monoclinic C$_6$FI$_2$N$_3$O$_6$ [C2, No. 5] (uniaxially strained by +2% along [001], zero transverse strain) was studied in HSE06+D3, where its mean nearest-neighbour (NN) spacing equals 1.372 Å, its shortest F–neighbor distance in the first coordination shell equals 1.316 Å and its maximum distance from F to its first-shell neighbors equals 1.316 Å.
Within rev-vdW-DF2, HfPt2S3Se3 [Cm] (on the lattice of TiPt2S3Se3) is found to have a mean nearest-neighbour (NN) spacing of 2.457 Å and a ⟨d⟩ from the Hf site to its 6 NNs of 2.568 Å.
Within r²SCAN, orthorhombic Sc$_2$SbTe [Pmmn, No. 59] (with the lattice vectors of Sc$_2$SbSe) is found to have a mean nearest-neighbour (NN) spacing of 2.846 Å and a ⟨d⟩ from the Te site to its 6 NNs of 2.887 Å.
gamma-Ti3O5 [C2/c] (+3% shear strain between [010] and [100]) was studied in r²SCAN, where its mean nearest-neighbour (NN) spacing equals 1.945 Å, its shortest O–neighbor distance in the first coordination shell equals 1.881 Å and its maximum distance from O to its first-shell neighbors equals 2.188 Å.
Ti4Pt2In5 [P2/m] (on the lattice of Hf4Pt2In5) was studied in r²SCAN, where its mean nearest-neighbour (NN) spacing equals 2.783 Å and its ⟨d⟩ from the Ti site to its 12 NNs equals 3.082 Å.
rhombohedral Eu$_3$SnZnTe$_5$ [R3m, No. 160] (biaxially strained by +3% in the (0001) plane, cell otherwise fixed) was studied in GGA-PBEsol, where its mean nearest-neighbour (NN) spacing equals 3.161 Å, its shortest Zn–neighbor distance in the first coordination shell equals 3.000 Å and its maximum distance from Zn to its first-shell neighbors equals 3.029 Å.
Within GGA-PBEsol, rhombohedral Hf$_3$ZrCN$_2$ [R3m, No. 160] (remark: doubtful: the cell's symmetry or starting geometry may have kept it from a lower structure) is found to have a mean nearest-neighbour (NN) spacing of 2.238 Å, a shortest C–neighbor distance in the first coordination shell of 2.227 Å and a maximum distance from C to its first-shell neighbors of 2.287 Å.
Within r²SCAN, monoclinic AgAu$_7$CuSn$_2$ [Cm, No. 8] (uniaxially strained by -2.25% along [100], zero transverse strain) is found to have a mean nearest-neighbour (NN) spacing of 2.705 Å, a shortest Ag–neighbor distance in the first coordination shell of 2.780 Å and a maximum distance from Ag to its first-shell neighbors of 3.313 Å.
tetragonal Cs$_2$Cd$_2$PBi [P4mm, No. 99] (with the lattice vectors of Cs$_2$Cd$_2$AsBi) was studied in r²SCAN, where its mean nearest-neighbour (NN) spacing equals 3.170 Å and its ⟨d⟩ from the P site to its 4 NNs equals 2.829 Å.
orthorhombic PtCo$_3$Pd [Imm2, No. 44] (with the lattice vectors of FeCo$_3$Pd) was studied in GGA-PBEsol, where its mean nearest-neighbour (NN) spacing equals 2.469 Å and its ⟨d⟩ from the Pt site to its 12 NNs equals 2.551 Å.
Within r2SCAN+D3(BJ), In4PbGe3Te4 [Pm] (+2.25% biaxial strain in the (001) plane, other dimensions held) is found to have a mean nearest-neighbour (NN) spacing of 2.712 Å, a shortest Ge–neighbor distance in the first coordination shell of 2.508 Å and a maximum distance from Ge to its first-shell neighbors of 2.788 Å.
Within HSE, tetragonal SiS$_2$ [I$\bar{4}$2d, No. 122] (+2.4% shear, axes [110] and [001]) is found to have a mean nearest-neighbour (NN) spacing of 2.134 Å, a shortest S–neighbor distance in the first coordination shell of 2.132 Å and a maximum distance from S to its first-shell neighbors of 2.139 Å.
Within r²SCAN, trigonal Mo$_4$Al$_2$CN [P$\bar{3}$1m, No. 162] (with the lattice vectors of Ta$_4$Al$_2$CN) is found to have a mean nearest-neighbour (NN) spacing of 2.330 Å and a ⟨d⟩ from the Mo site to its 3 NNs of 2.150 Å.
Within GGA-PBEsol, tetragonal BaCrS$_2$ [P4/nmm, No. 129] (biaxially strained by +3% in the (001) plane, cell otherwise fixed) is found to have a mean nearest-neighbour (NN) spacing of 2.559 Å, a shortest Cr–neighbor distance in the first coordination shell of 2.356 Å and a maximum distance from Cr to its first-shell neighbors of 2.452 Å.
Within r²SCAN, CrB-type TaB (biaxially strained by +1% in the (001) plane, cell otherwise fixed) is found to have a mean nearest-neighbour (NN) spacing of 2.150 Å, a shortest Ta–neighbor distance in the first coordination shell of 2.410 Å and a maximum distance from Ta to its first-shell neighbors of 2.595 Å.
tetragonal NbCr$_6$Mo [P4/mmm, No. 123] (+2.25% shear, axes [100] and [001]) was studied in r²SCAN, where its mean nearest-neighbour (NN) spacing equals 2.509 Å, its shortest Mo–neighbor distance in the first coordination shell equals 2.510 Å and its maximum distance from Mo to its first-shell neighbors equals 2.549 Å.
Within r²SCAN, rhombohedral NiCu$_2$Sn$_4$ [R$\bar{3}$m, No. 166] (biaxially strained by -4.5% in the (0001) plane, cell otherwise fixed) is found to have a mean nearest-neighbour (NN) spacing of 2.524 Å, a shortest Ni–neighbor distance in the first coordination shell of 2.469 Å and a maximum distance from Ni to its first-shell neighbors of 2.572 Å.
Within r²SCAN, a 2D form of Ga$_2$Te$_3$ is found to have a mean nearest-neighbour (NN) spacing of 2.617 Å, a distance between the outermost atomic planes of 4.595 Å, a cell parameter a of 4.023 Å, a unit-cell edge length b of 11.05 Å and an average distance from the Ga site to its first coordination shell of 2.857 Å.
Within r²SCAN, orthorhombic Cu$_5$AuAg$_2$In$_6$Sn$_2$ [Fmm2, No. 42] (biaxially strained by +2.4% in the (010) plane, cell otherwise fixed) is found to have a mean nearest-neighbour (NN) spacing of 2.706 Å, a shortest Ag–neighbor distance in the first coordination shell of 2.704 Å and a maximum distance from Ag to its first-shell neighbors of 3.216 Å.
tetragonal La$_{12}$Sn$_3$Al [P4/mmm, No. 123] (with the lattice vectors of La$_{12}$Zn$_3$Al) was studied in r²SCAN, where its mean nearest-neighbour (NN) spacing equals 3.495 Å and its ⟨d⟩ from the Sn site to its 12 NNs equals 3.513 Å.
orthorhombic ordered Mo$_{0.25}$W$_{0.75}$S$_2$ [Imm2, No. 44] (uniaxially strained by -1.5% along [100], zero transverse strain) was studied in r2SCAN+D3(BJ), where its mean nearest-neighbour (NN) spacing equals 2.395 Å, its shortest W–neighbor distance in the first coordination shell equals 2.395 Å and its maximum distance from W to its first-shell neighbors equals 2.407 Å.
Within r²SCAN, monoclinic Na$_3$Mn$_2$BiO$_6$ [C2, No. 5] (biaxially strained by +2.25% in the (001) plane, cell otherwise fixed) is found to have a mean nearest-neighbour (NN) spacing of 2.083 Å, a shortest O–neighbor distance in the first coordination shell of 1.936 Å and a maximum distance from O to its first-shell neighbors of 2.022 Å.
Within GGA-PBEsol, Cu2PbSeS2 [Cc] (on the lattice of Cu2GeSeS2) is found to have a mean nearest-neighbour (NN) spacing of 2.235 Å and a ⟨d⟩ from the Pb site to its 4 NNs of 2.560 Å.
orthorhombic BaSrMg$_2$In$_6$ [C222, No. 21] (biaxially strained by -4.5% in the (001) plane, cell otherwise fixed) was studied in r²SCAN, where its mean nearest-neighbour (NN) spacing equals 2.934 Å, its shortest Ba–neighbor distance in the first coordination shell equals 3.496 Å and its maximum distance from Ba to its first-shell neighbors equals 3.819 Å.